Calculated properties

An ordered monolayer of the thiol C6H5F9S (R-SH → RS* + ½ H2, R = 1H,1H,2H,2H-perfluorohexyl) on Ir(111) (clean surface) (grafting density 2.62 molecules/nm², 1 per simulation cell) was studied in r²SCAN+rVV10 on rev-vdW-DF2 geometries (remark: not checked against measurements), where its work function of the uncoated surface equals 5.65 eV.
An ordered monolayer of the phosphonic acid C11H26NO3P (R-PO(OH)2 → RPO3H* + ½ H2, R = 11-aminoundecyl) on Al(111) (clean surface) (grafting density 4.15 molecules/nm², 2 per simulation cell) was studied in optB88-vdW on rev-vdW-DF2 geometries (remark: not checked against measurements; noisy by about 0.05 eV), where its work function of the uncoated surface equals 4.21 eV.
Within optB88-vdW on rev-vdW-DF2 geometries, an ordered monolayer of the sulfonic acid C4H10O3S (R-SO3H → RSO3* + ½ H2, R = butyl) on Pt(111) (clean surface) (grafting density 5 molecules/nm², 1 per simulation cell) (remark: not checked against measurements; noisy by about 0.05 eV) is found to have a work function of the uncoated surface of 5.99 eV.